With r2SCAN+rVV10, we obtain for a (001) slab of AlCa3Sb3 (space group No. 62) (top layer Ca, then CaSb) a theoretical Eg,surf of 0.57 eV. Calculations on a fluorine atom occupying a selenium lattice site in rhombohedral bismuth selenide (space group No. 166) (Wyckoff position 6c at (0, 0, 0.21)) with HSE06 (remark: further charges may be stable) yield a donor level (+/0) above Ev of 0.79 eV and a donor level (+/0) below Ec of 0.00 eV. With HSE06, we obtain for F migration by the interstitial mechanism in GaN (wurtzite, charge -1) (remark: this method missed its lab check) an energy barrier to migration along [0 0 1] of 2.05 eV. With r2SCAN with HSE06 band edges, we obtain for antisite sulfur on the silicon sublattice in Ag4CdS7Si2 (space group No. 9) (at (0.14, 0.19, 0.72), Wyckoff 4a) (remark: further charges may be stable) a transition level (0/2-) above Ev of 1.48 eV and a transition level (0/2-) below Ec of 0.90 eV.